Calculated properties

crystal & space group & theory & bulk elastic modulus [GPa] \\
\hline
Sc4P3Se & Pm-3m & PBEsol & 103 \\
In$_3$Al$_2$As$_2$Bi$_3$ & No. 44 & PET-OMAD-S+D3(BJ) (machine-learned potential) & 48 \\